At the r2SCAN+rVV10 level, anatase TiO2 with 1 Be for Ti and 1 W for Ti in 8 formula units (lowest arrangement found, stress-free, space group P1) (remark: not checked against measurements) shows a min. lattice const. of 3.769 Å, a middle value of the three lattice constants of 3.793 Å, a largest of the lattice constants a, b and c of 9.507 Å, a V_cell/Z of 33.97 Å^3 and a max. displacement from ideal site of 0.87 Å. According to r2SCAN+rVV10, wurtzite MgO with 2 Be for Mg in 16 formula units (single SQS, zero stress, space group P2/m) (remark: not checked against measurements; the wurtzite cell's phonons weren't tested) has a min. lattice const. of 3.365 Å, a middle value of the three lattice constants of 3.384 Å, a largest of the lattice constants a, b and c of 4.223 Å, a V_cell/Z of 20.79 Å^3 and a max. displacement from ideal site of 0.85 Å.